Calculated properties

strontium titanate (SrTiO3) in I4/m (+2% biaxial strain in the (001) plane, other dimensions held) was studied in GGA-PBEsol, where its mean distance to the nearest neighbour equals 1.939 Å, its shortest distance from Ti to its first shell of neighbours equals 1.798 Å and its longest distance from Ti to its first shell of neighbours equals 1.937 Å.